DFT results

| compound | symmetry | system | method | surface energy γ [J/m^2] |
|---|---|---|---|---|
| AgHg3 (211) | Pm-3m, no. 221 | - | r2SCAN | 0.20 |
| In4Bi3 | P21/m | (10-4) surface | r2SCAN+rVV10 | 0.51 |